DFT results

formula & symmetry & case & method & remark & result \\
\hline
Cu2ZnGeS3Te & P1 & - & HSE06 & - & lattice constant a 6.738 Å; lattice constant b 6.783 Å; lattice constant c 7.761 Å; density 4.874 g/cm³; mean distance to the nearest neighbour 2.325 Å; shortest distance from Cu to its first shell of neighbours 2.262 Å \\
Mg2TiHg & P4/mmm & - & PBEsol & - & density of states within about 0.2 eV of the Fermi level 0.883 states/eV per atom; mean Fermi velocity 3.251 10⁵ m/s; shear modulus (Hill average) 37.22 GPa; Young's modulus (Hill average) 95.72 GPa; elastic constant C11 100.1 GPa; elastic constant C12 76.62 GPa \\
Sc4In2BN7 & I4mm & - & PBEsol & - & formation energy -0.90 eV/atom \\
YReNi4 & F-43m & keeping the YMnNi4 lattice & PBEsol+DMFT & - & largest lasting moment of a d shell in the paramagnet 0.176 μB; largest instantaneous moment of a d shell 1.057 μB; mass enhancement of the quasiparticles 1.406 \\
InAl3PSb3 & Pmm2 & - & PBEsol & - & transverse speed of sound in a polycrystal 2.550 km/s; elastic Debye temperature 278.8 K; hole mass (harmonic mean over directions) 0.154 m_e \\
LaTi2FeO6 & R3 & - & PBEsol & - & formation energy -2.78 eV/atom \\
MgPd6Ga & P4/mmm & - & PBEsol & - & density 10.39 g/cm³; mean distance to the nearest neighbour 2.719 Å; lattice constant a 3.888 Å; lattice constant c 7.742 Å; mean distance from the Pd site to its 12 nearest neighbours 2.745 Å \\
NbNO5 & P4/nmm & - & HSE06 & - & calculated smallest direct gap 4.272 eV \\
FeRh2Zn & P4/mmm & - & r2SCAN+rVV10 & - & density of states within about 0.2 eV of the Fermi level 0.263 states/eV per atom; mean Fermi velocity 6.246 10⁵ m/s; spin polarisation near the Fermi level 15.49 %; largest spin moment on one atom 3.378 μB \\
VPtS4 & Cm & spins up-up-down & r2SCAN+D3(BJ) & - & net magnetic moment 0.06 μB/atom \\
Au2CuSb & P4/mmm & - & r2SCAN & - & formation energy 0.11 eV/atom \\
Mg6SnSiNF & F-43m & uniaxial [111] strain of -0.8% & HSE06 & - & volume 16.3 Å³/atom \\
C6H7N3O3 & P2_1/c & +1.6% equibiaxial strain in (001) & N12 & doubtful & mean electron effective mass 5.75 m_e \\
Nb4Mo2Si3Ge & Immm & - & HSE06 & - & calculated band gap 0.00 eV \\
Nb2RuAg3 & P6_3/mmc & - & r2SCAN & - & volume 17.2 Å³/atom \\
hafnium indium carbide MAX phase & - & - & PBEsol & - & formation energy -0.78 eV/atom \\